Crystal & Symmetry & System & Functional & Net moment [μB per atom] \\
\hline
Fe5Pt4Pd & Pmmm & - & GGA-PBEsol & 1.62 \\
Co2PtIr2Al3 & Pmm2 & on the lattice of Co2PtNi2Al3 & GGA-PBEsol & 0.05 \\
Gd$_{2}$CuO$_{4}$ & I4/mmm, #139 & -2.4% uniaxial strain along [100], other dimensions held & r²SCAN & 2.01 \\
C$_{4}$H$_{12}$Br$_{4}$FeP & F-43m, #216 & -1% biaxial strain in the (001) plane & TASK & 0.23 \\